Simulation summary

| Formula | Space group | Method | Average volume per atom [Å³/atom] |
|---|---|---|---|
| orthorhombic La1 Ni1 | Cmcm | r2SCAN | 22.7 |
| orthorhombic Si2 Ta3 W1 | Fmm2 | r2SCAN | 15.6 |
| rhombohedral Ga1 In1 Te2 | R3m | r2SCAN+rVV10 | 33.2 |
| K3WO5 | Cmc21 | r2SCAN+U | 20.2 |